Calculated properties

At the HSEsol level, a sheet of AgCrO3F in C2/m (1 layer) shows an E_vac − E_CBM of 4.99 eV.
At the r2SCAN+rVV10 level, a nitrogen-on-phosphorus substitution (N(P)) in In3Al3PAs5 in No. 1 (1 out of 4) shows a calculated largest spacing between adjacent energy levels near the Fermi level of 0.729 eV and a calculated energy of the lowest unoccupied state relative to the highest occupied state of 0.729 eV.
At the GAM level, an indium-on-gold substitution (In(Au)) (8-fold site) in Ca2Au3Zn4Sn in No. 21 (1 out of 9) shows a density of states within about 0.4 eV of the Fermi energy of 0.410 states/eV per atom.
At the DFT-r2SCAN level, Cu2GeSeS2 in No. 9 shows a mass per unit volume of 4.919 g cm⁻³, a mean nearest-neighbour distance of 2.268 angstrom, a lattice parameter along the a axis of 6.552 angstrom, a cell length b of 11.41 angstrom, a unit cell dimension c of 6.546 angstrom and a conventional unit-cell parameter β of 108.9 deg.
At the MACE-MPA-0+D3(BJ) (machine-learned potential) level, LaAlTa2O8 in No. 8 shows an E_form of -3.20 eV/atom.
At the DFT-HSE06 level, the neutral hafnium vacancy (V(Hf)) in Ba2HfSe4 in No. 11 (28 atoms/cell) shows a calculated largest spacing between adjacent energy levels near the Fermi level of 2.131 eV and a calculated energy of the lowest unoccupied state relative to the highest occupied state of 2.131 eV.
At the r2SCAN+rVV10 level, a (100)-oriented surface of Be2SnSiP4 in No. 82 (5.2 Å thick film) shows a surface energy of 1.18 J m⁻².
At the DFT-r2SCAN level, a (010)-oriented surface of wolframite-type GaNbO4 (11.1 Å thick film) shows an E_vac − E_VBM of 7.70 eV.
At the DFT (LDA) level, the (001) surface of Sc2W2C3 in C2/m (15.5 Å film) (remark: doubtful: it includes the strain energy of another functional's geometry) shows a surface energy of 2.53 J m⁻².
At the DFT-PBEsol level, a (110)-oriented surface of TiNiAl2 in No. 123 (10.0 Å thick film) shows a density of states within about 0.2 eV of the Fermi energy of 0.766 states/eV per atom.
According to DFT-r2SCAN, a copper-on-magnesium substitution (Cu(Mg)) (site 2 of 3) in BaCa2Mg9 in No. 12 (1 out of 27) has a lattice parameter along the a axis of 10.84 angstrom, a cell length b of 6.257 angstrom, a unit cell dimension c of 10.63 angstrom, a mean dopant–neighbour distance over the 6 closest atoms of 2.960 angstrom and a volume change per atom of -1.682 %.
At the DFT-r2SCAN level, NbTi2Si2C5 in No. 156 shows a lattice parameter along the a axis of 3.239 angstrom and a unit cell dimension c of 13.47 angstrom.